Formula, Symmetry, Method, Bulk modulus B0 [GPa]
orthorhombic LaMg2NbN4, Pmn21, r2SCAN, 114
triclinic Ru3Os6Ga3Al3GeSi8, P-1, PBEsol, 208
monoclinic AgInAl4Te8, C2, r²SCAN+rVV10, 33
rhombohedral NiCr2GeO6, R3, r²SCAN+U, 229
BaZn2Sb2, P-3m1, r2SCAN, 45
ScTi2B2N2, R-3m, r2SCAN, 255
orthorhombic ScAl16N17, Cmc21, r2SCAN, 206
InAlSb2, R3m, r²SCAN+rVV10, 51